DFT results

crystal	system	method	shortest bond from adsorbate O to surface Mo [Å]	longest C-H bond length within the adsorbate [Å]	C-C bond length within the adsorbate [Å]	C-O bond length within the adsorbate [Å]	O-H bond length within the adsorbate [Å]
CH3CH2OH adsorbed on Mo(110) with a precoverage of 2.7 CH2CHCH2 nm⁻²	slab cell with a surface area of 1.12 nm²	rev-vdW-DF2	2.35	1.11	1.51	1.46	0.99